First-principles data

## alpha-Sm2S3
r²SCAN results
ΔEf: -2.40 eV/atom
experiment: Sm2S3 (phase not stated): formation enthalpy -1058 kJ/mol (298.15 K)

## CaTi2Nb4N10 in #11
r²SCAN results
ΔEf: -1.29 eV/atom

## Ti3WC4 in #186
r²SCAN results
ΔEf: -0.80 eV/atom

## IrSbTe in #198
r2SCAN+rVV10 results
ΔEf: -0.49 eV/atom

## ErCo3Si2 in C2/m
r²SCAN results
ΔEf: -0.57 eV/atom

## FeMoO4 in P2/c
r2SCAN+U results
ΔEf: -1.85 eV/atom
experiment: FeMoO4 (phase not stated): formation enthalpy -1075 kJ/mol, or -1.8569 eV/atom (298 K)

## InAlP2 in Cm
r²SCAN results
ΔEf: -0.54 eV/atom

## Al3NbO4(PO4)2 in #13, NSP calculation
r²SCAN results
ΔEf: -2.89 eV/atom

## Pt7IrO15F in #145
B3LYP results
ΔEf: -0.54 eV/atom

## LaBr2 in #164
r2SCAN+rVV10 results
ΔEf: -2.03 eV/atom

## CsInS2 in #15
HSE06 results
ΔEf: -1.10 eV/atom

## KLiZnGeP4 in I-4
r2SCAN+rVV10 results
ΔEf: -0.41 eV/atom